[r²SCAN+SOC] Mg3Ir2PdIn3 (space group P-62m), (10-10) surface, 13.3 Å film: density of electronic states g(E) within roughly 0.2 eV on either side of the Fermi level = 0.428 states/eV per atom